Simulation summary

According to r²SCAN+rVV10, Bi4Au2YLa [P4mm] has an Im ε_inter at ħω = 3 eV of 14 and an Im ε_inter at ħω = 5 eV of 6.6.
According to r²SCAN+rVV10, Bi6ThCe2Ba3 [C2/m] has an average Bader charge of Ba of 1.28 e, an average Bader charge of Ce of 1.50 e, an average Bader charge of Th of 1.77 e and an average Bader charge of Bi of -1.44 e.